Simulation summary

Compound  Space group  Theory  Remark  Enthalpy of formation [eV atom⁻¹]
MoSnS2Se2  C2/m  vdW-DF3-opt2  -  -0.45
IrTi5  No. 12  rev-vdW-DF2  doubtful: it includes the strain energy of another functional's geometry  -0.35
Ti4S6SeTe  No. 156  vdW-DF-cx  doubtful: it includes the strain energy of another functional's geometry  -1.51
AlCoFe  No. 194  RPA@PBEsol  doubtful: it includes the strain energy of another functional's geometry  -0.15
NbNa2CsSe4  No. 121  r²SCAN  -  -1.24
Y2ZrO3  P-3m1  AM05  doubtful: it includes the strain energy of another functional's geometry  -2.77
C6Br3F3  No. 15  PET-MAD-S 1.6 (machine-learned potential)  doubtful: it includes the strain energy of another functional's geometry  -0.46
AuVZr2  No. 123  SCAN  doubtful: it includes the strain energy of another functional's geometry  -0.33
Ni2PdSi2  No. 139  r²SCAN  -  -0.29
SnPbS3  No. 63  HSE06  -  -0.46
NiCo5Fe2  No. 139  PBEsol  -  0.00
TlHF2  No. 166  RPA@r²SCAN  doubtful: it includes the strain energy of another functional's geometry  -1.71